Calculated properties

formula & symmetry & case & theory & Bader charge of the Ce atom (defect charge +2) [e] & Bader charge of the Ce atom (defect charge 0) [e] & Bader charge of the Ce atom (defect charge -1) [e] \\
\hline
ZrO2 & Pca2_1, #29 & Ce substituting for Zr (Ce_Zr) & r2SCAN & 2.41 & 2.41 & 2.15 \\